optB86b-vdW predicts that monoclinic Sr3Al2In4 (C2/m) has a near-Fermi-level density of states (DOS, window half-width ≈ 0.2 eV) of 0.399 states/eV per atom.
r2SCAN predicts that TaTiCo2 (P4/mmm) (-1.5% uniaxial strain along [001]) has a near-Fermi-level density of states (DOS, window half-width ≈ 0.2 eV) of 1.227 states/eV per atom, a mean magnitude of the group velocity on the Fermi surface of 3.225 10⁵ m/s, a total energy per atom referenced to zero strain of 0.831 meV atom⁻¹ and a uniaxial stress σ (positive in tension) of -2.154 GPa.
r2SCAN gives hexagonal close-packed Al a near-Fermi-level density of states (DOS, window half-width ≈ 0.2 eV) of 0.389 states/eV per atom and a mean magnitude of the group velocity on the Fermi surface of 15.03 10⁵ m/s.
r2SCAN+D3(BJ) gives monoclinic Au3POSe3 (Cm) a near-Fermi-level density of states (DOS, window half-width ≈ 0.2 eV) of 0.079 states/eV per atom.
PBEsol gives bcc Sn (under 4.5 GPa) a near-Fermi-level density of states (DOS, window half-width ≈ 0.2 eV) of 0.533 states/eV per atom and a mean magnitude of the group velocity on the Fermi surface of 15.83 10⁵ m/s.
LDA predicts that RbTiBr3 (P63/mmc) (-2.4% biaxial strain in the (11-20) plane, other dimensions held) has a near-Fermi-level density of states (DOS, window half-width ≈ 0.2 eV) of 0.500 states/eV per atom and a largest local spin magnetic moment μ_spin of 0.985 μB.
PBEsol+SOC predicts that tetragonal FeSi2 (I4/mmm) has a near-Fermi-level density of states (DOS, window half-width ≈ 0.2 eV) of 0.873 states/eV per atom, a largest local spin magnetic moment μ_spin of 0.761 μB and a maximum absolute local orbital moment of 0.017 μB.
PBEsol+SOC predicts that Ta2CrRu (Fm-3m) has a near-Fermi-level density of states (DOS, window half-width ≈ 0.2 eV) of 0.297 states/eV per atom and a mean magnitude of the group velocity on the Fermi surface of 3.990 10⁵ m/s.
r2SCAN predicts that Au2CdTe2 (P21/m) (on the lattice of In2CdTe2) has a near-Fermi-level density of states (DOS, window half-width ≈ 0.2 eV) of 0.667 states/eV per atom.
PBEsol gives CaAgAs (P-6m2) a near-Fermi-level density of states (DOS, window half-width ≈ 0.2 eV) of 0.263 states/eV per atom, a mean magnitude of the group velocity on the Fermi surface of 4.180 10⁵ m/s, a VRH shear modulus G of 26.58 GPa, an aggregate Young's modulus Y (VRH) of 69.52 GPa, an energy per atom referenced to the P63mc structure of 72.26 meV atom⁻¹ and a polycrystalline Poisson's ratio ν (Hill average) of 0.308.
PBEsol predicts that rhombohedral RhNi3Cu3Al (R3m) has a near-Fermi-level density of states (DOS, window half-width ≈ 0.2 eV) of 0.799 states/eV per atom.
PBEsol predicts that tetragonal Hf2IrGe2 (P4/mbm) has a near-Fermi-level density of states (DOS, window half-width ≈ 0.2 eV) of 0.459 states/eV per atom.
r2SCAN predicts that tetragonal TiW2Ge2 (P4/mbm) has a near-Fermi-level density of states (DOS, window half-width ≈ 0.2 eV) of 0.621 states/eV per atom.
PBEsol gives orthorhombic RuCo2NiRhAl5 (Amm2) a near-Fermi-level density of states (DOS, window half-width ≈ 0.2 eV) of 0.372 states/eV per atom, a spin polarization near EF of 6.27 % and a largest local spin magnetic moment μ_spin of 0.145 μB.
BEEF-vdW gives tetragonal Co3Pt (I4/mmm) (-4.5% uniaxial deformation along [001]) a near-Fermi-level density of states (DOS, window half-width ≈ 0.2 eV) of 1.057 states/eV per atom, a spin polarization near EF of -73.74 % and a largest local spin magnetic moment μ_spin of 1.764 μB.
LDA+U predicts that HoCo3B2 (P6/mmm) (remark: doubtful) has a near-Fermi-level density of states (DOS, window half-width ≈ 0.2 eV) of 0.553 states/eV per atom and a spin polarization near EF of -3.65 %.
HLE17 predicts that trigonal Co2AlSi2 (P-3m1) (-3% (0001) biaxial strain, out-of-plane dimension fixed) has a near-Fermi-level density of states (DOS, window half-width ≈ 0.2 eV) of 0.252 states/eV per atom.
LAK gives Ti3Ru2Cu (P-3m1) (on the lattice of Ti3Co2Cu) a near-Fermi-level density of states (DOS, window half-width ≈ 0.2 eV) of 0.519 states/eV per atom.
PBEsol predicts that hexagonal Mg4IrNiIn2 (P-6m2) has a near-Fermi-level density of states (DOS, window half-width ≈ 0.2 eV) of 0.541 states/eV per atom, a VRH shear modulus G of 30.51 GPa, an aggregate Young's modulus Y (VRH) of 81.44 GPa, an elastic stiffness constant C11 of 147.1 GPa, an elastic stiffness constant C12 of 94.77 GPa and an elastic stiffness constant C13 of 37.97 GPa.
r2SCAN+rVV10 predicts that orthorhombic Sr4Ni3Sb (Pmm2) has a near-Fermi-level density of states (DOS, window half-width ≈ 0.2 eV) of 0.570 states/eV per atom.
PBEsol gives rhombohedral Pb2CGe (R3m) (+1.5% uniaxial deformation along [0001]) a near-Fermi-level density of states (DOS, window half-width ≈ 0.2 eV) of 0.279 states/eV per atom, a mean magnitude of the group velocity on the Fermi surface of 5.683 10⁵ m/s, a total energy per atom referenced to zero strain of 1.270 meV atom⁻¹ and a uniaxial stress σ (positive in tension) of 1.011 GPa.
PBEsol gives tetragonal Y2Mn3FeSi4 (P-4m2) a near-Fermi-level density of states (DOS, window half-width ≈ 0.2 eV) of 0.496 states/eV per atom, a spin polarization near EF of -12.91 % and a largest local spin magnetic moment μ_spin of 1.980 μB.
MS1 gives monoclinic Ga4S4SeTe (C2/m) (under 6 GPa) a near-Fermi-level density of states (DOS, window half-width ≈ 0.2 eV) of 0.374 states/eV per atom.
rev-vdW-DF2 predicts that rhombohedral Pt2Se3 (R-3m) has a near-Fermi-level density of states (DOS, window half-width ≈ 0.2 eV) of 0.279 states/eV per atom.
LDA gives AgF2 (Cmce) (+1% biaxial strain in the (010) plane) a near-Fermi-level density of states (DOS, window half-width ≈ 0.2 eV) of 0.566 states/eV per atom, a total energy per atom referenced to zero strain of 1.271 meV atom⁻¹ and an average in-plane stress (σxx + σyy)/2 (tensile > 0) of 1.677 GPa.
PBEsol gives trigonal MgW2O6 (P-31m) a near-Fermi-level density of states (DOS, window half-width ≈ 0.2 eV) of 0.689 states/eV per atom.
rMS-RPBEl predicts that orthorhombic ZrNb2Ti3Ge2Si (Amm2) (biaxial ε∥ = +1.2%, (010) plane) has a near-Fermi-level density of states (DOS, window half-width ≈ 0.2 eV) of 0.331 states/eV per atom.
r2SCAN gives orthorhombic LaCe5IrSe2 (Amm2) a near-Fermi-level density of states (DOS, window half-width ≈ 0.2 eV) of 2.297 states/eV per atom.
r2SCAN predicts that tetragonal Ba2AuAg3Ge4 (P-4m2) (under 1.5 GPa) has a near-Fermi-level density of states (DOS, window half-width ≈ 0.2 eV) of 0.450 states/eV per atom.
PBEsol gives RuMnPt3Ni (P4mm) (at 2 GPa) a near-Fermi-level density of states (DOS, window half-width ≈ 0.2 eV) of 1.263 states/eV per atom, a spin polarization near EF of 0.61 % and a largest local spin magnetic moment μ_spin of 3.303 μB.
SCAN gives trigonal SnGeTe3 (P-31m) a near-Fermi-level density of states (DOS, window half-width ≈ 0.2 eV) of 0.366 states/eV per atom.
PBEsol+SOC predicts that cubic CuFe2Si (Fm-3m) has a near-Fermi-level density of states (DOS, window half-width ≈ 0.2 eV) of 0.962 states/eV per atom, a largest local spin magnetic moment μ_spin of 1.182 μB and a maximum absolute local orbital moment of 0.037 μB.